- O_i in amorphous InGaZnO₄ with a low mass density of 5.24 g/cm³, at a site where it rests at charge 0 as a peroxide ion, with O bonded to Ga at 1.99 Å, In at 2.21 Å, and O bonded to Zn at 2.07 Å, In at 2.25 Å, Zn at 2.29 Å: DD-PBE0 (remark: a learned potential made the glass; not checked against measurements, and a related check on crystals missed; a single hole may be bound too weakly; one site in one model; a lower form of another sort isn't counted) (0/-1) level's depth below the conduction band minimum 0.82 eV, (0/-1) level relative to the valence band maximum 2.91 eV